crystal	space group	case	method	remark	vacuum work function [eV]
ZnAg₄Au₅(101) slab	P4/mmm, tetragonal	d_slab = 11.4 Å	DFT-r2SCAN	-	4.58
AlInSc(112̄0) slab	P6̄m2, hexagonal	d_slab = 11.6 Å	DFT-r2SCAN	-	4.27
Ni₃CoFe₂(010) slab	Cmmm, orthorhombic	d_slab = 5.2 Å	DFT-HSE06	-	4.46
CuZnAs	P-3m1	(0001) surface, 14.4 Å film	DFT-r2SCAN	-	5.17
InPd₄Sc₂Y(101̄0) slab	R3̄m, rhombohedral	d_slab = 4.0 Å	DFT (LDA)	-	3.12
Rh₅Cr₂	-	(001)-oriented film, t_film ≈ 10 Å, surface ∥ parent {11-23}_hex	rev-vdW-DF2	-	4.75
AlPt₂CaSi(100) slab	P4/nmm, tetragonal	d_slab = 8.3 Å	r2SCAN+SOC	-	3.98
Au₂U(101̄0) slab	P6/mmm, hexagonal	d_slab = 4.1 Å	rVV10	not the ground state	4.97
RhNiAl2	Fm-3m	(110) surface, 8.3 Å film	HSE03+SOC	-	4.95
Sc₄BBi₂(001) slab	I4/mmm, tetragonal	d_slab = 15.0 Å	HISS+SOC	-	2.74
Ba2IrAuGe	P4/nmm	(110) surface, 8.7 Å film	DFT-r2SCAN	-	2.61
Hf₃O(112̄0) slab	P6₃22, hexagonal	d_slab = 5.5 Å	DFT-r2SCAN	-	3.16
Sr2Ag	C2/m	(001) surface, 15.0 Å film	DFT-r2SCAN	-	2.53
Sc6Zr2Ag	P-62m	(10-10) surface, 14.6 Å film	WC	-	2.78
SnRuMnTi(110) slab	F4̄3m, cubic	d_slab = 8.7 Å	DFT-r2SCAN	doubtful	4.33
Sn₃PdPt₂La₂Ca(110) slab	Amm2, orthorhombic	d_slab = 7.9 Å	DFT-r2SCAN	-	2.96
Zn₅Cu₄Rh(110) slab	P4/mmm, tetragonal	d_slab = 8.3 Å	DFT-PBEsol	-	4.77
Rh4CuAl5	P4/mmm	(110) surface, 8.4 Å film	DFT-r2SCAN	-	4.80
Zn₂Y₃Si₄(110) slab	C2/m, monoclinic	d_slab = 11.3 Å	vdW-DF2	-	3.95
Hf₃S₂SeTe₃	R3, rhombohedral	2D sheet, 2-layer	rVV10	doubtful	4.78
Bi₃S₄	R3̄m, rhombohedral	2D sheet, 2-layer	HSEsol	doubtful	4.89
TaHf₂VC₄(112̄0) slab	R3̄m, rhombohedral	d_slab = 7.9 Å	DFT-r2SCAN	-	3.71
Zn₅Cu₄Pd	-	(110)-oriented film, ~8 Å thick, outermost Zn replaced by Mg	DFT-r2SCAN	-	3.99
WTaSe₄	Pmma, orthorhombic	2D sheet, layer count 1	DFT-r2SCAN	-	5.45